Ru_{Fe} in LiLa2FeO6 (R-3) (1/4 substitution) was studied in r²SCAN+rVV10 (remark: not the ground state), where its total magnetic moment per cell equals 12 μB and its largest on-site spin moment equals 2.459 μB.